DFT results

Q: What does r²SCAN give for the Y-Zr-Co compound Y₄ZrCo₅ (space group P4/mmm, tetragonal)?
A: The heat of formation is -0.14 eV/atom.